Calculated properties

At the r2SCAN level, tetragonal MoO2(110) surface (slab thickness = 9.8 Å) shows a surface energy of 1.27 J/m2.

According to r2SCAN, CuGeAsSe(11-20) surface (space group #160) (slab thickness = 7.9 Å) has a surface energy of 0.55 J/m2.

According to PBEsol, α-ThCl4(100) surface (slab thickness = 12.9 Å) has a surface energy of 0.15 J/m2.

According to r2SCAN, In2CuAgS4(100) surface (space group #121) (slab thickness = 14.1 Å) has a surface energy of 0.98 J/m2.

According to MACE-MPA-0 (machine-learned potential), ZnTa2Ti2(010) surface (space group #69) (slab thickness = 4.3 Å) has a surface energy of 1.73 J/m2.

According to HSE06, Cr4V5(110) surface (space group #139) (slab thickness = 12.3 Å) (remark: doubtful: it includes the strain energy of another functional's geometry) has a surface energy of 3.12 J/m2.

According to optB88-vdW, Pt5W(010) surface (space group #65) (slab thickness = 11.7 Å) (remark: doubtful: it includes the strain energy of another functional's geometry) has a surface energy of 1.93 J/m2.

According to PBEsol, GaIn2As2Sb(100) surface (space group #119) (slab thickness = 10.7 Å) has a surface energy of 0.50 J/m2.